charge-compensated Nd-doped tetragonal ZrO2 (P42/nmc) with Nd on 6.25% of cation sites and vacancies on 1.56% of O sites, no applied stress, one SQS realization with cell contents Zr30Nd2O63 by PBEsol (remark: not checked against measurements) -> shortest lattice parameter of the pseudocubic cell 5.100 Å, pseudocubic lattice parameter bpc, with apc ≤ bpc ≤ cpc 5.118 Å, longest edge of the pseudocubic cell 5.164 Å
monoclinic (P21/c) HfO2 with Ce on 6.25% of the cation sites, clamped to the polar phase's (111) plane at 0% biaxial strain, in its own lowest orientation, one quasi-random Hf30Ce2O64 cell by r2SCAN+rVV10 (remark: not checked against measurements; the monoclinic phase is strongly distorted) -> shortest lattice parameter of the pseudocubic cell 5.067 Å, pseudocubic lattice parameter bpc, with apc ≤ bpc ≤ cpc 5.184 Å, longest edge of the pseudocubic cell 5.402 Å